Simulation summary

With DFT (r2SCAN), we obtain for RbKBi2F8 (C2/m) an average distance from the Bi site to its 4 nearest neighbors of 2.326 Å.
With PET-OMat-S (machine-learned potential), we obtain for Mg4S3Se2Zn (R3m) (-1% biaxial strain in the (0001) plane) a strain energy per atom of 1.528 meV per atom and a mean biaxial stress (tension positive) of -1.028 GPa.
Calculations on AgCuNi2O4 (P-6m2) with DFT (PBEsol) yield a density of states within about 0.2 eV of the Fermi energy of 0.553 states/eV per atom, a spin polarization P close to the Fermi level of 69.57 %, an arithmetic mean of the Voigt and Reuss shear moduli of 39.27 GPa, a polycrystalline Young's modulus (Hill) of 109.5 GPa, a C11 of 203.5 GPa and a C12 of 128.5 GPa.
Calculations on Ge3O8Si (P-4) (-2.4% biaxial strain in the (001) plane) with DFT (r2SCAN) yield a minimum optical phonon frequency ω_min at the Γ point (imaginary modes negative) of 50.19 cm^-1.
Calculations on Ba2OTe (P4/nmm) (+4.5% shear strain between [001] and [100]) with PET-OMAD-S (machine-learned potential) yield a strain energy per atom of 2.156 meV per atom and a shear stress τ of 0.477 GPa.
Calculations on AgAu2In (Pmm2) with LAK yield a calculated VBM–CBM gap of 0.00 eV.
Calculations on Ge2SSe3 (Cm) (-2.4% biaxial strain in the (001) plane) with DFT (LDA) yield a calculated VBM–CBM gap of 0.77 eV.
With DFT (PBEsol), we obtain for Ag2Cu2Te4Ti (I-42m) (+0.75% biaxial strain in the (001) plane) a minimum optical phonon frequency ω_min at the Γ point (imaginary modes negative) of 47.28 cm^-1.
With DFT (r2SCAN), we obtain for CdS3Sr2 (Immm) (remark: without LO-TO splitting) a highest phonon wavenumber at q = 0 (without LO–TO splitting) of 259 cm^-1.
With DFT (PBEsol), we obtain for CsInO2 (R-3m) a bulk modulus B_0 of 93 GPa.
Calculations on Cr4Te5Se3 (R3) with DFT (PBEsol) yield a mixing energy relative to CrSe2 and CrTe2 in the Pa-3 structure of 20.08 meV per atom, a Hill-averaged Poisson ratio of 0.233, an aggregate compressional wave velocity V_P of 4.385 km s⁻¹, a v_t (polycrystal) of 2.586 km s⁻¹ and a Debye temperature from elastic wave velocities of 309.7 K.
With PET-OMAD-S (machine-learned potential), we obtain for GaN6Sc5 (P2/m) a volume per atom of 10.9 Å³ per atom.
With MACE-MPA-0 (machine-learned potential), we obtain for As2CaO6Pd (R3) a minimum optical phonon frequency ω_min at the Γ point (imaginary modes negative) of 17.16 cm^-1.
With CAM-B3LYP, we obtain for ScInW2O8 (P-3m1) (at 4 GPa) a calculated VBM–CBM gap of 6.60 eV.
Calculations on La2PdSn (P4/mmm) with LDA (VWN) (remark: doubtful: it includes the strain energy of another functional's geometry) yield a mixing energy relative to Pd3Sn and La3Sn in the Pm-3m structure of -124.4 meV per atom.
Calculations on Al4As7In4N (R3m) (at 3 GPa) with hybrid DFT (HSE06) yield a volume per atom of 22.9 Å³ per atom.
Calculations on AgAt4In (I-4) with r2SCAN+D4 yield a mean clamped-ion dielectric constant of 4.970 and a directionally averaged long-wavelength refractive index of 2.229.
With PBEsol+DMFT, we obtain for W2IrRu (Cmmm) a largest paramagnetic-state d-shell local moment at long times of 0.103 μ_B, a largest instantaneous d-electron local moment of 1.526 μ_B and a quasiparticle mass renormalization of 1.060.
With MS-B86bl, we obtain for AlCuRh2 (P4mm) a volume per atom of 13.1 Å³ per atom.
Calculations on Mg2O7V2 (C2/m) with r2SCAN+D3(BJ) yield a minimum optical phonon frequency ω_min at the Γ point (imaginary modes negative) of 78.64 cm^-1, a mean clamped-ion dielectric constant of 4.083 and a directionally averaged long-wavelength refractive index of 2.021.
Calculations on AlGaO2 (R-3m) (-2.4% uniaxial strain along [1-100]) with hybrid DFT (HSE06) yield a strain energy per atom of 6.528 meV per atom and a uniaxial stress σ (positive in tension) of -8.587 GPa.
Calculations on NiPtV10 (P-1) with HSE12 yield a calculated VBM–CBM gap of 0.00 eV.
Calculations on As3MoTaW (R3) with vdW-DF-cx (remark: doubtful: it includes the strain energy of another functional's geometry) yield an E_form of -0.21 eV per atom.
Calculations on hexagonal diamond Si (P63/mmc) (+0.5% uniaxial strain along [0001]) with DFT (r2SCAN) yield a strain energy per atom of 0.336 meV per atom and a uniaxial stress σ (positive in tension) of 1.083 GPa.